Formula	Symmetry	System	Theory	Remark	Result
monoclinic HfO2	P21/c	interstitial Ru, net spin 0 μB at charge 0 and 1 μB at charge -1, in a metastable form at charge -1	HSE	one charge is never the lowest (negative U)	ε(0/-) − E$_{v}$ 5.45 eV; E$_{c}$ − ε(0/-) 0.27 eV
Ge	-	substitutional oxygen, net spin 1 μB at charge -1 and 0 μB at charge -2	r²SCAN	it has rearranged away from the named sites; this method missed its lab check	ε(-/2-) − E$_{v}$ 0.42 eV; E$_{c}$ − ε(-/2-) 0.02 eV
monoclinic O$_{2}$Zr	-	tellurium replacing oxygen, on the O site with 4 Zr neighbours at a mean 2.21 Å, net spin 0 μB at charge +6 and 1 μB at charge +5	r²SCAN	it has rearranged away from the named sites; one charge is never the lowest (negative U); an unsure charge correction; this method missed its lab check	ε(6+/5+) − E$_{v}$ 0.92 eV; E$_{c}$ − ε(6+/5+) 3.23 eV
4H-CSi	-	boron-phosphorus pair (B$_{\mathrm{C}}$–P$_{\mathrm{Si}}$), in its lowest form at each charge	r²SCAN	not checked against measurements	ε(+/0) − E$_{v}$ 0.01 eV; dε(+1/0)/dP, referenced to the VBM 0 meV/GPa; rate of change with pressure of E$_{C}$ − E$_{T}$ for the (+1/0) level 2 meV/GPa